Computed values

Calculations on CCHCHCHCCHC adsorbed on Ir(111) with rev-vdW-DF2 yield a nearest surface Ir distance from adsorbate C of 1.98 Å and a maximum C-C bond length within the adsorbate of 1.47 Å.